Computed values

Ac3BiSc2S6 [Cmc21] by r²SCAN+rVV10 => shear modulus 27 GPa, Young's modulus 71 GPa
Mg3CoO4 [I-43m, #217] by r²SCAN+U => shear modulus 118 GPa, Young's modulus 289 GPa
LaY2N3 [P61, #169] by r2SCAN meta-GGA => shear modulus 35 GPa, Young's modulus 96 GPa
Tl3SbTe3 [P213, #198] by r²SCAN+rVV10 => shear modulus 10 GPa, Young's modulus 26 GPa
half-Heusler ZrRuSb by r2SCAN meta-GGA => shear modulus 50 GPa, Young's modulus 135 GPa
Hf3Be5Si [P-6m2] by r2SCAN meta-GGA => shear modulus 123 GPa, Young's modulus 285 GPa
LaCu4Ag [F-43m, #216] by r2SCAN meta-GGA => shear modulus 31 GPa, Young's modulus 83 GPa
Rb5Ga12Ge14As8 [F-43m, #216] by r²SCAN+rVV10 => shear modulus 40 GPa, Young's modulus 97 GPa
SbSe2 [C2/m] by r²SCAN+rVV10 => shear modulus 14 GPa, Young's modulus 35 GPa
Ni2ZnGe3 [Pn-3m, #224] by r2SCAN meta-GGA => shear modulus 43 GPa, Young's modulus 115 GPa
Y5Al3C4 [P4/mbm, #127] by r2SCAN meta-GGA => shear modulus 79 GPa, Young's modulus 190 GPa
Bi2HfO4S [P4/mmm, #123] by r2SCAN meta-GGA => shear modulus 45 GPa, Young's modulus 120 GPa